Task: estimate the r2SCAN+U result for AuV₂O₆ (gold vanadium oxide) (No. 72).
Answer: Bader volume averaged over Au sites 19.9 Å3, Bader volume averaged over V sites 7.7 Å3 and Bader volume averaged over O sites 15.7 Å3

Q: What does r²SCAN give for La2Ir4Ga3Ge (P-4m2)?
A: The real part of the dielectric function at 633 nm is -1.9 and the Im(ε) at 633 nm is 21.

Task: estimate the r2SCAN+rVV10 result for C₁₈H₁₂F₄I₂N₂ (No. 2).
Answer: effective mass of electrons 2.20 mₑ

Task: estimate the r²SCAN result for CuMgAuO₄ (copper magnesium gold oxide) (No. 74).
Answer: volume per atom 13 Å^3/atom

Q: What does r2SCAN+rVV10 give for Ca2Ag3Cl8 (C2/m)?
A: The mean net atomic charge of Ag from Bader analysis is 0.72 e, the mean net atomic charge of Ca from Bader analysis is 1.59 e and the mean net atomic charge of Cl from Bader analysis is -0.67 e.

Task: estimate the r²SCAN result for Na₂PdN₄O₈ (No. 33).
Answer: mean net atomic charge of Na from Bader analysis 0.91 e, mean net atomic charge of Pd from Bader analysis 0.86 e, mean net atomic charge of N from Bader analysis 0.49 e and mean net atomic charge of O from Bader analysis -0.58 e

Q: What does r2SCAN+rVV10 give for C₁₇H₁₄O₃S₂ (No. 2)?
A: The mh* (∥ a) is 11 mₑ and the hole mass mh at 6° off the b-axis is 23 mₑ.

Q: What does r²SCAN give for orthorhombic bismuth orthovanadate?
A: The second-order elastic constant C11 is 170 GPa, the second-order elastic constant C12 is 71.0 GPa, the second-order elastic constant C13 is 65.9 GPa, the second-order elastic constant C22 is 149 GPa, the second-order elastic constant C23 is 47.1 GPa and the second-order elastic constant C33 is 125 GPa.